Calculated properties

Q: What does HSE06 + SOC give for electrons in BaMoO4 [P21/m] (remark: The electrons are so heavy that they may hop rather than move in bands, which the calculation assumes)?
A: The Seebeck coefficient (1e+18 cm⁻³ doping, 900 K) is -878 uV/K, the Seebeck coefficient (1e+19 cm⁻³ doping, 900 K) is -679 uV/K, the Seebeck coefficient (1e+20 cm⁻³ doping, 900 K) is -481 uV/K and the Seebeck coefficient (1e+21 cm⁻³ doping, 900 K) is -282 uV/K.

Q: What does r2SCAN + SOC give for electrons in ordered Ba1.5Sr0.5Ge [Ibam] (remark: The undoped crystal's own electrons and holes change the coefficient by 10 μV/K or more up to 10¹⁸ per cm³ at 300 K, up to 10¹⁹ at 600 K and up to 10²⁰ at 900 K, and the second set's often at heavier doping and lower temperature too. Those values hang on the gap, and on giving electrons and holes the same relaxation time. r2SCAN usually makes a gap too narrow. HSE06 gives these bands a gap of 0.24 eV)?
A: The peak τ-scaled power factor σS²/τ at 300 K under the constraint abs(S) ≥ 100 μV K⁻¹ is 2.0 ×10¹⁰ W/(m K² s), the peak τ-scaled power factor σS²/τ at 600 K under the constraint abs(S) ≥ 100 μV K⁻¹ is 5.7 ×10¹⁰ W/(m K² s) and the peak τ-scaled power factor σS²/τ at 900 K under the constraint abs(S) ≥ 100 μV K⁻¹ is 19 ×10¹⁰ W/(m K² s).

Q: What does r2SCAN give for Ba3Sc2MoO9 [P-3m1] (temperature: 300 K)?
A: The percentage ratio of third-order to harmonic forces under classical thermal sampling is 14, the 100 × τ_4ph⁻¹/τ_total⁻¹ for heat-carrying modes is 9 and the percentage of lattice thermal conductivity from wave-like tunnelling is 11.

Task: estimate the r2SCAN + SOC result for holes in Ga2SiS [I-42d].
Answer: Seebeck coefficient (1e+18 cm⁻³ doping, 600 K) 730 uV/K, Seebeck coefficient (1e+19 cm⁻³ doping, 600 K) 532 uV/K, Seebeck coefficient (1e+20 cm⁻³ doping, 600 K) 334 uV/K and Seebeck coefficient (1e+21 cm⁻³ doping, 600 K) 146 uV/K